nickel monosilicide (space group Pnma, orthorhombic), antimony atoms randomly occupying silicon lattice sites, 24% of Si sites, equivalent to 12.0 per 100 total lattice sites | DFT (PBEsol) (remark: a cell changed shape, which a film might not allow) | electronic density of states at the Fermi energy, N(E_F): 0.38 states/(eV atom)
amorphous Ni30Al45C25, melt-quenched | LDA on PBEsol geometries (remark: some light atoms bonded to each other; not fully relaxed; a learned potential made the glass) | D(E_F): 0.28 states/(eV atom)
titanium disilicide (space group Fddd, orthorhombic), freestanding 2.03-nm-diameter nanowire oriented along the [100] direction, bulk lattice parameters ordered a < b < c, periodic unit Ti37Si74 with 111 atoms | PBEsol on rescaled r2SCAN geometries | electronic density of states at the Fermi energy, N(E_F): 0.509 states/(eV atom)
ditungsten nitride (space group I41/amd, tetragonal), self-supporting film (orientation (100), thickness 0.64 nm), 3-layer slab | RPBE on rescaled r2SCAN geometries | electronic density of states at the Fermi energy, N(E_F): 0.647 states/(eV atom)
TaP (space group I41md), free-standing 1.57 nm diameter [110] nanowire, 58 atoms per repeat, as Ta29P29 | DFT (r2SCAN) (remark: partly reconstructed from the ideal cut; magnetic here, unlike the bulk, perhaps spuriously; another spin state competes) | electronic density of states at the Fermi energy, N(E_F): 0.352 states/(eV atom)
aluminum (space group Fm-3m, cubic), iodine atoms randomly occupying aluminum lattice sites, 5.8 defects per 100 lattice sites | LDA on PBEsol geometries (remark: the lattice partly rebuilt itself on relaxing; a cell changed shape, which a film might not allow) | electronic density of states at the Fermi energy, N(E_F): 0.41 states/(eV atom)
tantalum metal (space group Im-3m, cubic), randomly distributed F interstitials, 6.0 defects per 100 lattice sites | r2SCAN on PBEsol geometries | electronic density of states at the Fermi energy, N(E_F): 0.96 states/(eV atom)
copper dialuminide (space group I4/mcm, tetragonal), randomly distributed B interstitials, 2.9 defects per 100 lattice sites | r2SCAN on PBEsol geometries (remark: the interstitials may not be on their most stable site) | electronic density of states at the Fermi energy, N(E_F): 0.29 states/(eV atom)
Cu2Al3 (space group P-3m1, trigonal), freestanding 0.99-nm-diameter nanowire oriented along the [10-10] direction, Al22Cu16 per period, 38 atoms in total | DFT (r2SCAN) (remark: magnetic here, unlike the bulk, perhaps spuriously; another spin state competes) | electronic density of states at the Fermi energy, N(E_F): 0.307 states/(eV atom)
Mo3Al (space group Pm-3n), free-standing 0.61 nm thick (110) film, 7 atomic layers, both faces Mo-terminated and cut 0.87 Å above the next Al layer | PBEsol + non-self-consistent spin-orbit coupling on rescaled r2SCAN geometries (remark: functionals differ widely on its moments) | electronic density of states at the Fermi energy, N(E_F): 1.31 states/(eV atom)
Pd2Al3 (space group P-3m1), free-standing 3 nm thick (10-10) film, 25 atomic layers, both faces Al-terminated | PBEsol on rescaled r2SCAN geometries | electronic density of states at the Fermi energy, N(E_F): 0.242 states/(eV atom)
cobalt disilicide (space group Fm-3m, cubic), randomly located silicon vacancy defects (V_Si), 18% of Si sites or 12.1 defects per 100 total sites, initial magnetic moments parallel | DFT (PBEsol) (remark: the lattice partly rebuilt itself on relaxing; a cell changed shape, which a film might not allow; not fully relaxed) | electronic density of states at the Fermi energy, N(E_F): 0.38 states/(eV atom)